Formula & System & Theory & Remark & Bader partial charge on that oxygen [e] \\
\hline
O interstitial in amorphous In-Ga-O (In:Ga = 2:1) & charge -1, with O bonded to Ga at 2.03 Å, In at 2.22 Å, In at 2.28 Å, In at 2.43 Å & r2SCAN & a learned potential made the glass; a lower form of another sort isn't counted & -1.06 \\
interstitial O in non-crystalline Ga₂O₃ & charge -1, with O bonded to Ga at 1.87 Å, Ga at 1.94 Å, Ga at 2.09 Å & r2SCAN & a learned potential made the glass & -1.05 \\